DFT results

When post-perovskite iron(III) oxide is calculated with r²SCAN+U shifted to the HSE06 gap, the n(0) is 2.58, the electronic part of the relative permittivity (εel) is 6.65, the refractive index at a wavelength of 589 nm is 2.83, the zero-frequency electronic birefringence Δn(0) is 0.231, the birefringence Δn at 589 nm is 0.295 and the energy at which direct absorption first reaches 1 per micrometre is 2.77 eV. Experiment gives Fe2O3 (haematite, R-3c) a size of the birefringence of 0.28 (at 589 nm). Experiment gives Fe2O3 (hematite, R-3c) a refractive index of 2.9 (visible light, approximate average value). Experiment gives Fe2O3 (α, R-3c) an electronic permittivity of 6.7 (along c, 298 K, infrared-active phonon modes).